{"compound": "ordered Hf0.2Ti0.8S0.8Se1.2", "space_group": "P3m1", "system": "-3.6% strain along [1-100], no Poisson relaxation", "method": "r2SCAN+D3(BJ)", "mean nearest-neighbor separation [Å]": 2.479, "minimum distance from Se to its nearest neighbors [Å]": 2.512, "longest center-to-vertex distance in the Se coordination polyhedron [Å]": 2.619}
{"compound": "SnGe", "space_group": "R-3m", "system": "+2% biaxial strain in the (0001) plane, other dimensions held", "method": "r2SCAN meta-GGA", "mean nearest-neighbor separation [Å]": 2.660, "minimum distance from Sn to its nearest neighbors [Å]": 2.670, "longest center-to-vertex distance in the Sn coordination polyhedron [Å]": 2.784}
{"compound": "ordered Mg0.75Cd0.25S", "space_group": "P-43m", "system": "-2.25% strain along [001], no Poisson relaxation", "method": "r2SCAN meta-GGA", "mean nearest-neighbor separation [Å]": 2.442, "minimum distance from Mg to its nearest neighbors [Å]": 2.430, "longest center-to-vertex distance in the Mg coordination polyhedron [Å]": 2.430}
{"compound": "YGa4N5", "space_group": "I4/m", "system": "at the lattice parameters of ScGa4N5", "method": "r2SCAN meta-GGA", "mean nearest-neighbor separation [Å]": 2.005, "average Y-site bond length (6 nearest neighbors) [Å]": 2.244}
{"compound": "Ga3P2As", "space_group": "Imm2", "system": "on the lattice of Al3P2As", "method": "r2SCAN meta-GGA", "mean nearest-neighbor separation [Å]": 2.380, "average Ga-site bond length (4 nearest neighbors) [Å]": 2.399}
{"compound": "ScCuSSe", "space_group": "P3m1", "system": "at the lattice parameters of LuCuSSe", "method": "r2SCAN meta-GGA", "mean nearest-neighbor separation [Å]": 2.411, "average Sc-site bond length (6 nearest neighbors) [Å]": 2.723}
{"compound": "CdPbSnSe3", "space_group": "P3m1", "system": "at the lattice parameters of MgPbSnSe3", "method": "DFT (PBEsol)", "mean nearest-neighbor separation [Å]": 2.895, "average Cd-site bond length (6 nearest neighbors) [Å]": 2.828}
{"compound": "ordered HgS0.5Se0.25Te0.25", "space_group": "Cm", "system": "at the lattice parameters of Pb4S2SeTe", "method": "DFT (PBEsol)", "mean nearest-neighbor separation [Å]": 2.574, "average Hg-site bond length (6 nearest neighbors) [Å]": 3.057}
{"compound": "HfNi6Al", "space_group": "P4/mmm", "system": "at the lattice parameters of HfNi6Sn", "method": "r2SCAN meta-GGA", "mean nearest-neighbor separation [Å]": 2.558, "average Al-site bond length (12 nearest neighbors) [Å]": 2.564}
{"compound": "LaCuOSe", "space_group": "P4/nmm", "system": "at the lattice parameters of LaCuOTe", "method": "HSE06 hybrid DFT", "mean nearest-neighbor separation [Å]": 2.510, "average Se-site bond length (4 nearest neighbors) [Å]": 2.606}
{"compound": "MnLi5", "space_group": "Cmmm", "system": "at the lattice parameters of MnPt5", "method": "r2SCAN meta-GGA", "mean nearest-neighbor separation [Å]": 2.766, "average Li-site bond length (12 nearest neighbors) [Å]": 2.775}
{"compound": "chalcopyrite AgAlSe2", "system": "+2% strain along [100], no Poisson relaxation", "method": "r2SCAN meta-GGA", "mean nearest-neighbor separation [Å]": 2.479, "minimum distance from Ag to its nearest neighbors [Å]": 2.688, "longest center-to-vertex distance in the Ag coordination polyhedron [Å]": 2.690}
{"compound": "TlSiS3", "space_group": "P-31m", "system": "ε_biax = +1.5% in the (0001) plane, all other strains zero", "method": "r2SCAN+D3(BJ)", "mean nearest-neighbor separation [Å]": 2.264, "minimum distance from Si to its nearest neighbors [Å]": 2.134, "longest center-to-vertex distance in the Si coordination polyhedron [Å]": 2.297}
{"compound": "HfPd5", "space_group": "Cmmm", "system": "at the lattice parameters of VPd5", "method": "r2SCAN meta-GGA", "mean nearest-neighbor separation [Å]": 2.730, "average Hf-site bond length (12 nearest neighbors) [Å]": 2.742}
{"compound": "Ge2Si", "space_group": "I-4m2", "system": "+4.5% shear strain between [001] and [110]", "method": "r2SCAN meta-GGA", "mean nearest-neighbor separation [Å]": 2.393, "minimum distance from Si to its nearest neighbors [Å]": 2.386, "longest center-to-vertex distance in the Si coordination polyhedron [Å]": 2.428}
{"compound": "InTaO4", "space_group": "Cmmm", "system": "+2% uniaxial strain along [100], other dimensions held", "method": "r2SCAN meta-GGA", "mean nearest-neighbor separation [Å]": 2.024, "minimum distance from Ta to its nearest neighbors [Å]": 1.983, "longest center-to-vertex distance in the Ta coordination polyhedron [Å]": 2.023}